{"compound": "Q³ α-cristobalite SiO2(101) surface (4.9 SiOH nm⁻²)", "system": "band of the torsion of OH bonded to Si (one mode per cell) at the reacting site before the step Hf-O-H* + TiCl4 → Hf-O-TiCl3* + HCl (earlier: HfCl4 binds at O-H and loses Cl as HCl, then H2O replaces the grafted group's Cl with OH, releasing HCl (three times)), cell area 1.6 nm²", "method": "r²SCAN+rVV10", "remark": "not checked against measurements", "surface-normal component of the infrared intensity per cell [km/mol]": 18}